First-principles data

- self-trapped-hole peroxide state (q = +2) in low-density amorphous InGaZnO4 (ρ = 4.75 g/cm³), localized within a few Å of an O site at the valence band maximum, originally coordinated by two Zn (1.91, 1.98 Å) and one In (2.06 Å): DD-PBE0 (remark: a learned potential made the glass; not checked against measurements, and a related check on crystals missed; one site in one model) (2+/0) level's depth below the conduction band minimum 2.64 eV, (2+/0) level relative to the valence band maximum 1.63 eV
- one N atom replacing one O atom in amorphous In-Ga-Zn oxide (In:Ga:Zn atomic ratio 4:2:3), oxygen site, original nearest neighbors: Ga 1.80 Å, Zn 1.89 Å, In 2.14 Å: DD-PBE0 (remark: a learned potential made the glass; not checked against measurements, and a related check on crystals missed; one site in one model) (+/−) level's depth below the conduction band minimum 1.27 eV, (+/−) level relative to the valence band maximum 1.82 eV
- O2 interstitial in amorphous In-Zn oxide with a cation ratio of In:Zn = 1:1, average over sites adjacent to voids: HISS (remark: a learned potential made the glass; not checked against measurements, and a related check on crystals missed) (0/2−) level's depth below the conduction band minimum 0.91 eV, (−/2−) level's depth below the conduction band minimum 0.74 eV
- H_i in a-In-Ga-Zn-O (In:Ga:Zn = 2:2:1), site-averaged value: r2SCAN meta-GGA (remark: a learned potential made the glass; not checked against measurements; the RPA puts such levels lower in energy; some of its traps are shallow in r2SCAN, and may ionise in a larger cell) (+/−) level's depth below the conduction band minimum -0.85 eV, depth of the ε(+1/-1) transition level below the CBM, after any downhill hop at each charge -0.85 eV